First-principles data

DFT (r2SCAN) run on Be2PN3 (space group Cmc2_1, no. 36) finished: formation energy from the elements = -1.1 eV/atom
DFT (PBE) run on Mn3IrSi (space group P213), no spin finished: formation energy from the elements = -0.1 eV/atom
DFT (r2SCAN) run on Rb-K-In-Ga compound RbKInGa2 (space group I4/mmm, no. 139) finished: formation energy from the elements = -0.2 eV/atom
r²SCAN+rVV10 run on K-Ga compound K2Ga3 (space group I4/mmm, no. 139) finished: formation energy from the elements = -0.2 eV/atom
DFT (r2SCAN) run on BaPdP2 (barium palladium phosphide) (space group Cmcm, no. 63) finished: formation energy from the elements = -0.9 eV/atom
HSEsol run on TlBiSe2 (thallium bismuth selenide) (space group R-3m, no. 166) finished: formation energy from the elements = -0.5 eV/atom
DFT (r2SCAN) run on LiTbS2 (lithium terbium sulfide) (space group R-3m, no. 166) finished: formation energy from the elements = -2.1 eV/atom
DFT (PBEsol) run on UIrSi (uranium iridium silicide) (space group Pnma, no. 62) finished: formation energy from the elements = -0.7 eV/atom
r²SCAN+U+rVV10 run on CoHfCl6 (space group P-31c) finished: formation energy from the elements = -1.7 eV/atom
r²SCAN+rVV10 run on RbBePS4 (space group I-4, no. 82) finished: formation energy from the elements = -0.9 eV/atom
r²SCAN+U run on MnTiO4 (manganese titanium oxide) (space group P2_1/m, no. 11) finished: formation energy from the elements = -2.5 eV/atom
hybrid DFT (HSE06) run on Sr2LuTaO6 (strontium lutetium tantalum oxide) (space group C2/m, no. 12) finished: formation energy from the elements = -3.3 eV/atom
DFT (r2SCAN) run on Fe4Mo7N12 (iron molybdenum nitride) (space group P1, no. 1) finished: formation energy from the elements = -0.5 eV/atom
DFT (r2SCAN) run on Gd-Au compound GdAu2 (space group Cmcm, no. 63) finished: formation energy from the elements = -0.8 eV/atom
r²SCAN+rVV10 run on Si2O3(OH)2 (space group C2, no. 5) finished: formation energy from the elements = -2.4 eV/atom; vs measured: Si2O3(OH)2 (phase not stated): formation enthalpy = -499.2 kcal/mol (298 K)
DFT (r2SCAN) run on Sr3PtN2 (strontium platinum nitride) (space group Pnma, no. 62) finished: formation energy from the elements = -0.7 eV/atom